Task: estimate the r2SCAN molecular dynamics result for the recoil ejection of SiBr from the surface of clean Si(100)-p(2×2) buckled-dimer surface after addition of 0.8 HBr per nm² (1.18 nm² cell, 0 K, one simulation of a 17.86 eV kick along the outward normal to the whole SiBr unit, which is anchored by 3 Si-Si bonds and whose Si sits 2.09 Å below the top atom).
Answer: magnetisation integrated within the SiBr group's atomic spheres at t = 74.77 fs 0.02 μ_B, magnetisation integrated within the SiBr group's atomic spheres at t = 89.33 fs 0.10 μ_B, magnetisation integrated within the SiBr group's atomic spheres at t = 102.41 fs 0.11 μ_B and magnetisation integrated within the SiBr group's atomic spheres at t = 115.61 fs 0.11 μ_B